Computed values

Within HSE06 hybrid DFT, a (10-11) film of Mg2LaAs2 (about 10 Å thick (on the ordered crystal's own axes)) is found to have an electronic DOS in a window of about ±0.2 eV centered on the Fermi energy of 0.412 states/eV per atom.

Within r2SCAN meta-GGA, the (010) facet of CaAg3Ga3 (P2_1/m) (6.5 Å thick) is found to have an electronic DOS in a window of about ±0.2 eV centered on the Fermi energy of 0.360 states/eV per atom.

The (101) facet of V8Cr (I4/mmm) (5.6 Å thick) was studied in GGA-PBEsol, where its electronic DOS in a window of about ±0.2 eV centered on the Fermi energy equals 1.449 states/eV per atom.

The (010) facet of Ni2AlP (P2_1/c) (13.6 Å thick) was studied in GGA-PBEsol, where its electronic DOS in a window of about ±0.2 eV centered on the Fermi energy equals 0.424 states/eV per atom.

BaPdAg2Ga4 (R-3m) was studied in r2SCAN+D3(BJ)-ATM, where its electronic DOS in a window of about ±0.2 eV centered on the Fermi energy equals 0.394 states/eV per atom.

Within HSE06 hybrid DFT, Au2AgIn (I-4m2) is found to have an electronic DOS in a window of about ±0.2 eV centered on the Fermi energy of 0.255 states/eV per atom and an average Fermi velocity of 12.57 10⁵ m/s.

Within r2SCAN meta-GGA, the (001) facet of SrGa2Al (Pnma) (5.7 Å thick) is found to have an electronic DOS in a window of about ±0.2 eV centered on the Fermi energy of 0.387 states/eV per atom.

A thin film exposing the (001) face of MgIn8 (thickness ~10 Å, Ga replacing the outermost In atoms) was studied in GAM (remark: doubtful), where its electronic DOS in a window of about ±0.2 eV centered on the Fermi energy equals 0.284 states/eV per atom.

The (110) facet of CaNiGa2 (Cmcm) (7.4 Å thick) was studied in vdW-DF (remark: doubtful), where its electronic DOS in a window of about ±0.2 eV centered on the Fermi energy equals 0.435 states/eV per atom.

The (0001) facet of Mg3YZn3 (P6_3/m) (11.4 Å thick) was studied in optB86b-vdW, where its electronic DOS in a window of about ±0.2 eV centered on the Fermi energy equals 0.620 states/eV per atom.

The (100) facet of Ir3Cu4Al3 (P2/m) (5.6 Å thick) was studied in HSE06 hybrid DFT, where its electronic DOS in a window of about ±0.2 eV centered on the Fermi energy equals 0.317 states/eV per atom.

The (100) facet of GdCr2Si2 (I4/mmm) (3.8 Å thick) was studied in PBEsol+SOC, where its electronic DOS in a window of about ±0.2 eV centered on the Fermi energy equals 1.025 states/eV per atom, its highest spin moment of any atom equals 6.770 Bohr magnetons and its maximum absolute site-resolved orbital moment m_orb equals 0.071 Bohr magnetons.

Within r2SCAN meta-GGA, the (101) facet of Sc2NiAl4Ge2 (I4/mmm) (7.8 Å thick) (remark: doubtful) is found to have an electronic DOS in a window of about ±0.2 eV centered on the Fermi energy of 0.407 states/eV per atom.

The (110) facet of Mg5Hf3 (P4/mmm) (4.4 Å thick) was studied in GGA-PBEsol, where its electronic DOS in a window of about ±0.2 eV centered on the Fermi energy equals 0.918 states/eV per atom.

The (100) facet of WMoCr (P4/nmm) (4.6 Å thick) was studied in GGA-PBEsol (remark: doubtful), where its electronic DOS in a window of about ±0.2 eV centered on the Fermi energy equals 1.169 states/eV per atom.

A thin film exposing the (110) face of Ta3Ag2 (roughly 7 angstroms thick) was studied in HSE06 hybrid DFT, where its electronic DOS in a window of about ±0.2 eV centered on the Fermi energy equals 0.484 states/eV per atom.

Within OFR2, Y2Al3Si2 (C2/m) is found to have an electronic DOS in a window of about ±0.2 eV centered on the Fermi energy of 0.293 states/eV per atom.

Within r2SCAN meta-GGA, the (100) facet of Fe2PdNi (I4/mmm) (9.0 Å thick) is found to have an electronic DOS in a window of about ±0.2 eV centered on the Fermi energy of 0.698 states/eV per atom, a spin polarization P close to the Fermi level of -57.05 % and a highest spin moment of any atom of 3.326 Bohr magnetons.

Within HSE12, the (110) facet of Hf3CuC (Cmcm) (9.5 Å thick) is found to have an electronic DOS in a window of about ±0.2 eV centered on the Fermi energy of 0.423 states/eV per atom.

Within MS0, the (110) surface of CaPtAl4 (Cmcm) (12.1 Å film) is found to have an electronic DOS in a window of about ±0.2 eV centered on the Fermi energy of 0.329 states/eV per atom.

Within HSE12s, the (010) facet of Fe6PdNi5 (Cmmm) (15.9 Å thick) (remark: doubtful: the cells may be in different spin or electronic states, so their differences needn't come from the stated change) is found to have an electronic DOS in a window of about ±0.2 eV centered on the Fermi energy of 0.227 states/eV per atom, a spin polarization P close to the Fermi level of -14.92 % and a highest spin moment of any atom of 3.498 Bohr magnetons.

Within optB88-vdW, the (100) facet of Ag2CuInSe4 (I-42m) (7.1 Å thick) is found to have an electronic DOS in a window of about ±0.2 eV centered on the Fermi energy of 0.377 states/eV per atom.

The (010) surface of CaAuZn2 (Cmcm) (9.9 Å film) was studied in DFT-LDA (remark: doubtful), where its electronic DOS in a window of about ±0.2 eV centered on the Fermi energy equals 0.580 states/eV per atom.

A (0001) film of Sc4Ir2Si (about 15 Å thick (on the ordered crystal's own axes), with Hf for the outermost Sc) was studied in MS-B86bl, where its electronic DOS in a window of about ±0.2 eV centered on the Fermi energy equals 0.673 states/eV per atom.